First-principles data

Calculations on an O atom (neighbours Ga at 1.87 Å (which has 4 O), Zn at 1.97 Å (4 O), Zn at 2.00 Å (4 O), In at 2.20 Å (6 O)) in a-InGaZnO<sub>4</sub> obtained at a quenching rate of 3 K ps⁻¹ (defect-free, melt-quenched sample 7, broadened by 1 eV, energy scale aligned to the experimental peak of ZnO) with r²SCAN with half a core hole (remark: not checked against measurements; a learned potential made the glass) yield an O K-edge XAS peak cross-section (1st of 3 peaks) of 0.97 Mb, a peak absorption cross section at the oxygen K edge (2nd peak out of 3) of 1.20 Mb and an O K-edge XANES intensity at the top of peak 3 of 3 (as a cross section) of 0.40 Mb.